Calculated properties

Crystal & Symmetry & Method & Result \\
\hline
Cs2NaCmBr6 & Fm-3m & r2SCAN+rVV10 & volume 36.2 A^3/atom \\
HfSn2O6 & P42/mnm & r2SCAN & heat of formation -2.48 eV/atom \\
caesium tellurite (Cs2TeO3) & P3m1, trigonal & r2SCANh & theoretical VBM–CBM gap 3.55 eV \\
V2SI2 & I4/mmm, tetragonal & r2SCAN+rVV10 & magnetic moment per atom 0.00 μ_B/atom \\